Within MACE-MPA-0 (machine-learned potential), V$_2$CrIr$_2$CuGa$_2$ in P-4m2 is found to have a volume of 14 Å³ per atom. the chromium titanium zirconium nitride CrTi$_5$ZrN$_7$ in R3m was studied in r²SCAN, where its density of states within about 0.4 eV of the Fermi level equals 0.357 states/eV per atom, its spin polarisation near the Fermi level equals -6.17 % and its largest spin moment on one atom equals 2.497 μB. Within MACE-MPA-0 (machine-learned potential), Ba3SrFe2O6 in C2 (remark: without LO-TO splitting) is found to have a top optical phonon of 409 cm⁻¹. Within LAK, L12 Fe3Pt in Pm-3m (+1% biaxial strain in the (111) plane, other dimensions held) is found to have a density of states within about 0.2 eV of the Fermi level of 0.852 states/eV per atom, a mean Fermi velocity of 3.104 10⁵ m/s, a spin polarisation near the Fermi level of -79.03 % and a largest spin moment on one atom of 3.173 μB. Experiment gives unstrained Fe3Pt (ordered fcc, Pm-3m) an ordered moment of 2.7 μB (for Fe). Within rVV10, thiourea (CH4N2S) phase VI in Pnma is found to have a computed band gap of 3.2 eV. Within WC, CrAu$_3$ intermetallic in P6$_3$/mmc (spins up-up-down-down) is found to have a net moment of 0.0 μB per atom. Within LDA, the magnesium oxide MgO in Fm-3m is found to have a mean electron mass of 0.35 electron masses. Na2ZnSnSe4 in I-42m (at 1 GPa) was studied in HSE, where its computed smallest direct gap equals 2.756 eV and its hole mass (harmonic mean over directions) equals 0.601 m_e. Within GGA-PBEsol, Fe$_3$GaSn$_2$ intermetallic in P6/mmm (remark: not the ground state) is found to have an energy of formation of -0.1 eV per atom. Within HSE, MgCN2 in R-3m (-1.5% biaxial strain in the (11-20) plane, other dimensions held) is found to have a computed band gap of 5.2 eV. Within GGA-PBEsol, CoPt$_6$Ni intermetallic in P4/mmm is found to have a longitudinal speed of sound in a polycrystal of 4.677 km/s, a transverse speed of sound in a polycrystal of 2.402 km/s and an elastic Debye temperature of 332.1 K. Within BEEF-vdW, CuOF in C2/m (remark: doubtful: the run may have ended in a false, metastable or unconverged electronic or spin state) is found to have a density of states within about 0.2 eV of the Fermi level of 0.916 states/eV per atom and a largest spin moment on one atom of 0.000 μB.